Simulation summary

Formula & Space group & System & Method & Remark & Result \\
\hline
wurtzite GaN with Sc on 33.3% of the cation sites & - & stress-free, one quasi-random Ga32Sc16N48 cell, lowest unconstrained path found for polarization reversal in 48 formula units & HSE06 on r²SCAN+rVV10 geometries & - & calculated bandgap (at the transition state) 3.4 eV \\
amorphous Mo$_{50}$Al$_{50}$ (a-Mo$_{50}$Al$_{50}$) & - & melt-quenched & r²SCAN on PBEsol geometries & a learned potential made the glass & DOS(E$_{F}$) 0.53 states/(eV atom) \\
sapphire (aluminum oxide) & - & pair made of a magnesium substitutional on aluminum and an oxygen-site vacancy, charge 0, spin 1/2, about C1 symmetry & PBEsol on HSE06 geometries & - & summed spin population Σρ(Al) 0.50 electrons; summed spin population Σρ(Mg) 0.17 electrons; summed spin population Σρ(O) 0.33 electrons \\
Si(110), with one H on each top Si atom versus amorphous SiO2 with 4.1 OH per nm² & - & initial uptake of SiH4 with no inhibitor, precursor at 10 Pa & transition-state theory on ωB97M-V//r²SCAN+rVV10 (no better than guessing on published processes) & r2SCAN+rVV10 missed its lab check on sticking probabilities; first steps on ideal surfaces, not a film's selectivity; one patch of a glass that a learned potential made; the slab has a lower form; this approach missed its lab check on selectivity; uptake on H-terminated Si(110) may be too low & log10 of the uptake rate on H-terminated Si(110) over that on SiO2 (400 °C) -8.8; log10 of the uptake rate on H-terminated Si(110) over that on SiO2 (500 °C) -7.4; log10 of the uptake rate on H-terminated Si(110) over that on SiO2 (600 °C) -6.3 \\
amorphous InGaZnO4 & - & O atom (bonded to 1 In, 1 Ga and 2 Zn; 3.37 Å from the defect) at an O vacancy (charge +2; the missing O was bonded to 1 In, 1 Ga and 1 Zn; nearest metals In at 2.1 Å, Zn at 2.2 Å, Ga at 2.4 Å, Zn at 2.9 Å and Zn at 3.0 Å) & r2SCAN meta-GGA & such values missed their lab check; a learned potential made the glass & ¹⁷O C_Q 1.84 MHz; quadrupolar asymmetry parameter η$_{Q}$ 0.18 \\
gas-phase reaction BF3(NH3) → BF3 + NH3 & - & - & r²SCAN-D4//PBE0-D3(BJ) & this method missed its lab check & bond dissociation enthalpy at 298 K 88.3 kJ/mol \\
RuH2(PF3)2 adsorbed on Al-terminated RuAl(100) precovered with 7.4 Al per nm² & - & 1.07 nm² cell & r²SCAN+rVV10//rev-vdW-DF2 & the same calculation in rev-vdW-DF2 missed its lab check on clean surfaces & energy of formation from Ru(s), HF(g), PH$_{3}$(g) and H$_{2}$(g) -7.19 eV \\
OSG network (SiCOH) of composition Si$_{30}$C$_{10}$O$_{55}$H$_{30}$ with a third as many CH3 groups as silicon atoms & - & reaction Si-CH3 + NH3 → Si-NH2 + CH4 of one molecule with one Si-CH3 bond, at one 1.83 Å bond picked as typical, with the attacked Si bonded to 3 O and 1 C, and the leaving C to 3 H and 1 Si at angles of 110°, 111° and 111° to the bond & rev-vdW-DF2 on r²SCAN+rVV10 geometries & not checked against measurements; the glass is a bond-switching model & initial-state energy (molecule next to the bond) referenced to the free gas and the bare glass -0.37 eV \\
m-hafnia & - & pair made of a tungsten substitutional on hafnium and hydrogen at an interstitial site, in its lowest form at each charge & HSE06 hybrid DFT & not checked against measurements & (+1/0) defect level above the top of the valence band 3.46 eV; ∂(ε(+1/0) − E$_{VBM}$)/∂P -10 meV/GPa; pressure derivative of the (+1/0) level depth below the conduction-band minimum 11 meV/GPa \\
gaseous LuF & - & name: lutetium monofluoride & binary-encounter-Bethe (BEB) theory on Hartree-Fock orbitals with an ωB97M-V threshold & not checked against measurements; Hartree-Fock's electronic state may differ from DFT's & total electron-impact ionization cross section Q$_{ion}$(50 eV) 5.44 Å²; total electron-impact ionization cross section Q$_{ion}$(70 eV) 5.61 Å²; total electron-impact ionization cross section Q$_{ion}$(100 eV) 5.48 Å²; total electron-impact ionization cross section Q$_{ion}$(200 eV) 4.63 Å²; total electron-impact ionization cross section Q$_{ion}$(500 eV) 3.12 Å²; total electron-impact ionization cross section Q$_{ion}$(1000 eV) 2.10 Å² \\
orthorhombic lanthanum nickel carbide & Amm2 & r2SCAN structure, axes a < b < c & LAK + Boltzmann transport with a constant relaxation time & the same calculation in r2SCAN missed its lab check on Hall coefficients for a constant mean free path; a component's sign depends on the scattering that is assumed; so anisotropic that a polycrystal's value can lie far from the mean & ordinary low-field Hall coefficient R$_{H}$ for B ∥ a at 295 K (negative for electrons) 5.46 ×10⁻¹⁰ m³/C; weak-field ordinary Hall coefficient at 295 K with the magnetic field along the b axis -0.470 ×10⁻¹⁰ m³/C; low-field ordinary Hall coefficient R$_{H}$ at 295 K for B ∥ c -0.637 ×10⁻¹⁰ m³/C; direction-averaged initial slope dρ_H/dB of the ordinary Hall resistivity at 295 K (negative if electron-like) 1.45 ×10⁻¹⁰ m³/C \\
gaseous OsH3 & - & name: osmium trihydride & binary-encounter-Bethe (BEB) theory on Hartree-Fock orbitals with an ωB97M-V threshold & not checked against measurements; Hartree-Fock's electronic state may differ from DFT's & Maxwell-averaged electron ionisation rate coefficient ⟨σv⟩ at T$_{e}$ = 2 eV 3.3e-16 m³/s; Maxwell-averaged electron ionisation rate coefficient ⟨σv⟩ at T$_{e}$ = 3 eV 2.4e-15 m³/s; Maxwell-averaged electron ionisation rate coefficient ⟨σv⟩ at T$_{e}$ = 5 eV 1.4e-14 m³/s; Maxwell-averaged electron ionisation rate coefficient ⟨σv⟩ at T$_{e}$ = 10 eV 6.4e-14 m³/s \\
amorphous SiO2 with one OH group to six Si (modelled as Si36O75H6) & - & reaction Si-OH + H2O → Si-OH + H2O of one molecule with one Si-OH bond, at one 1.6 Å bond picked as typical, with the attacked Si bonded to 4 O, and the leaving O to 1 H and 1 Si at an angle of 126° to the bond & r²SCAN+rVV10 & this method missed its lab check on reaction energies; the glass is a bond-switching model; an exchange, so it measures only a rearrangement of the glass & E(reacted glass) + E(gas-phase by-product) − E(pristine glass) − E(gas-phase reactant) 0.00 eV \\
Ru & P63/mmc & jump of one solute Mg atom into a neighboring Ru vacancy, 2.64 Å jump with fractional vector 0.33, 0.67, 0.5 & PBEsol + a wind-force scattering model & the same calculation in r2SCAN missed its lab check; its sign is often wrong in transition metals & electromigration wind-force coefficient K, Z*$_{wind}$ × ρ, with j parallel to the jump vector (negative = force in the direction of electron flow) 42 μΩ-cm \\
bare Mo(110) & - & 1-hexyne adsorbed, 1.12 nm² cell & r²SCAN+rVV10 & - & closest approach of the molecule's C to any surface Mo atom 2.14 Å; largest relative increase in intramolecular C–C bond length on adsorption 18 %; net Bader charge on the adsorbed molecule -1.24 e \\
InAs & F-43m & slip by 1/6[11-2] on (111), in the glide set, with 2×10²⁰ free holes per cm³ & LDA on r²SCAN geometries & not checked against measurements & γ$_{us}$ (normal relaxation only) 1041 mJ/m²; generalized stacking fault energy (GSFE) at the end of the slip path, relaxed only normal to the fault plane 34.2 mJ/m² \\
gas-phase dissociative ionization e⁻ + InH(NEt2) → InH⁺ + NEt2 + 2 e⁻ & - & - & PBE0-D3(BJ)//ωB97X-D3(BJ) & not checked against measurements & thermochemical reaction threshold ΔE(0 K) 8.96 eV \\
BF$_{3}$ adsorbed on the α-cristobalite SiO$_{2}$ (101) surface (4.9 single silanols nm⁻²) & - & coverage 0.61 per nm², intact & r²SCAN+rVV10 & - & E$_{def}$,surf 0.27 eV; energy cost of distorting the adsorbate from its free geometry to its adsorbed geometry 0.92 eV; interaction energy of the deformed adsorbate and surface -1.90 eV; nonlocal vdW term of the adsorption energy -0.14 eV; ΔZPE_ads 0.03 eV; highest harmonic wavenumber of the adsorbate 1293 1/cm \\
amorphous In-Zn mixed oxide with a molar In-to-Zn ratio of 1:1 & - & O atom (bonded to 3 In; to 4 In without the defect; 2.15 Å from the defect) at an O vacancy (charge +2; the missing O was bonded to 4 In; nearest metals In at 2.1 Å, In at 2.3 Å, In at 2.3 Å, In at 2.6 Å and Zn at 3.0 Å) & HSE06 on r²SCAN geometries & such values missed their lab check; a learned potential made the glass & ¹⁷O C_Q 4.50 MHz \\
monoclinic zirconium dioxide & P2$_{1}$/c & rhodium substitutional on zirconium & DD-RSH-CAM & - & zero-phonon line for electron capture in charge state 0 4.05 eV; structural relaxation energy after a defect of charge 0 captures an electron 0.87 eV; mean phonon energy of the q → q − 1 electron-capture transition with q = 0 78 meV; lower bound on the Huang–Rhys factor S for electron capture in charge state 0 11.1; classical NMP barrier (e⁻ capture, initial charge state 0) 2.93 eV; photoluminescence peak energy for radiative recombination of a conduction-band electron with the defect in charge state 0 3.19 eV \\
gas-phase dissociative ionization e⁻ + TiH(NHMe)3 → TiH(NHMe)2 + NHMe⁺ (rearranged) + 2 e⁻ & - & - & PBE0-D3(BJ)//ωB97X-D3(BJ) & not checked against measurements & thermochemical reaction threshold ΔE(0 K) 9.60 eV \\
Cl on the Ni site at the (101) twin boundary in MnP-type NiSi & - & 0.99 solute atoms per nm² & LAK + Landauer transport & the same calculation in r2SCAN missed its lab check on pure metals' clean boundaries; a lower structure may exist; may not be converged & increase in resistance-area product over the clean boundary -0.060 fΩ m²; AR 1.70 fΩ m²; electron reflection coefficient R (mean) 51.2 %; Landauer conductance divided by cross-sectional area 0.3016 ×10¹⁵ S/m² \\
Cu (111), bare & - & reaction AlMe2(OiPr) → AlMe(OiPr)* + Me* (AlMe2(OiPr) = isopropoxodimethylaluminium) at a full inhibitor layer of acetylacetone (enol) (bound by Hacac → C5H7O2* + ½ H2; 2.7 per nm²), less one molecule per cell,, 1.48 nm² cell & r²SCAN+rVV10 & not checked against measurements; a lower path may exist; from a constrained structure, not a true saddle; the inhibitors move aside, over an unknown barrier & apparent activation energy relative to the separated reactants -1.07 eV; reaction barrier from the adsorbed state 0.77 eV; E$_{TS}$(inhibited) − E$_{TS}$(uninhibited), each at its best site 0.16 eV \\
C vacancy near the interface of SiO2 on 4H-SiC(11-20) & - & 3.8 Å into the 4H-SiC from interface 2, at a site bonded to 4 Si & TASK & one site in one model; a nearby site is lower; a lower state of another sort isn't counted; includes a wider rearrangement of the stack; the same calculation in HSE06 missed its lab check & effective correlation energy U_eff at charge state +1 -0.74 eV; effective correlation energy U_eff at charge state 0 2.32 eV \\
hexagonal rhodium monoboride & - & r2SCAN structure & r²SCAN + SOC + Boltzmann transport with a constant relaxation time & the same calculation in r2SCAN missed its lab check on Hall coefficients for a constant mean free path; a component's sign depends on the scattering that is assumed & ordinary low-field Hall coefficient R$_{H}$ for B ∥ a at 295 K (negative for electrons) 3.08 ×10⁻¹⁰ m³/C; low-field ordinary Hall coefficient R$_{H}$ at 295 K for B ∥ c 0.635 ×10⁻¹⁰ m³/C; direction-averaged initial slope dρ_H/dB of the ordinary Hall resistivity at 295 K (negative if electron-like) 2.27 ×10⁻¹⁰ m³/C \\
interstitial Cu in organosilicate glass (SiCOH) with CH$_{2}$ making up a quarter of the inter-silicon bridges & - & mean over cells' lowest sites & r²SCAN+rVV10 on r²SCAN geometries & not checked against measurements; the glass is a bond-switching model; an electronic state is unsure; inside a band & (+2/+1) defect level above the top of the valence band -0.70 eV \\
gas-phase dissociative ionization e⁻ + GaMe2Cl → GaMe2⁺ + Cl + 2 e⁻ & - & - & B2GP-PLYP-D3(BJ)//ωB97X-D3(BJ) & not checked against measurements & thermochemical reaction threshold ΔE(0 K) 10.57 eV \\
amorphous In-Zn mixed oxide with a molar In-to-Zn ratio of 1:2 & - & O atom (bonded to 2 In and 2 Zn; 2.73 Å from the defect) at an O vacancy (charge 0; the missing O was bonded to 2 In and 2 Zn; nearest metals Zn at 1.7 Å, In at 1.8 Å, In at 2.1 Å, Zn at 2.9 Å and Zn at 3.5 Å) & r2SCAN meta-GGA & such values missed their lab check; a learned potential made the glass; it may ionize in a larger cell & ¹⁷O C_Q 1.77 MHz; quadrupolar asymmetry parameter η$_{Q}$ 0.49 \\
hydroxylated (111) face of MgO with chlorine in place of 9.8 of the original 13.1 bridge-bonded OH groups per square nanometer & - & removal of one surface atom as MgCl2(g), 0.92 nm² cell & HSE06//r²SCAN+rVV10 & not checked against measurements; a rebuilt layer, which a real surface needn't reach; an upper bound; this coverage is unstable against its neighbours, or a lower structure was missed & E$_{rem}$, lowest value among the sites found, any ligands sourced from the surface 1.76 eV \\
amorphous Ga-Zn mixed oxide with a molar Ga-to-Zn ratio of 5:1 & - & O atom (bonded to 2 Ga and 1 Zn; 3.37 Å from the defect) at interstitial H (charge -1; as a hydroxyl; nearest metals Ga at 2.6 Å, Zn at 2.7 Å, Ga at 3.1 Å, Ga at 3.2 Å and Ga at 3.3 Å) & r2SCAN meta-GGA & such values missed their lab check; a learned potential made the glass; metals trap two of the electrons, and in HSE06 such forms are almost never as stable as charge +1; includes a lasting rearrangement of the glass & ¹⁷O C_Q 5.28 MHz; quadrupolar asymmetry parameter η$_{Q}$ 0.07 \\
W(CO)$_{6}$ adsorbed on hydroxylated wurtzite ZnO(10$\bar{1}$0), with 3.0 terminal OH, 3.0 bridging OH and 3.0 H$_{2}$O per nm² & - & coverage 0.75 per nm², intact & RPBE-D3//r²SCAN+rVV10 & not checked against measurements & adsorption energy (negative if bound) -0.50 eV \\
the gas-phase dissociative electron attachment e⁻ + GaH(NH2) → GaH + NH2⁻ & - & - & ωB97M-V//ωB97X-D3(BJ) & not checked against measurements & thermochemical reaction threshold ΔE(0 K) 1.44 eV \\